| crystal | space group | theory | remark | Pugh ratio (K/G) | speed of sound (longitudinal) [km s⁻¹] | sound velocity v_T (shear mode) [km s⁻¹] | Debye-averaged speed of sound [km s⁻¹] | Debye temp. [K] | lower limit of lattice thermal conductivity [W m-1 K-1] |
|---|---|---|---|---|---|---|---|---|---|
| Pd3In2Se2 | R-3m | r2SCAN | metallic, and in good metals electrons carry most of the heat | 3.31 | 3.52 | 1.64 | 1.84 | 203 | 0.52 |
| GeF2 | Pnma | r²SCAN+rVV10 | - | 1.40 | 3.13 | 1.89 | 2.09 | 250 | 0.62 |
| Rh2VSn | I4/mmm | r2SCAN | metallic, and in good metals electrons carry most of the heat | 2.33 | 5.43 | 2.84 | 3.18 | 381 | 1.0 |
| Bi2Mg4O9 | P-3c1 | r2SCAN | - | 1.83 | 6.18 | 3.48 | 3.87 | 510 | 1.4 |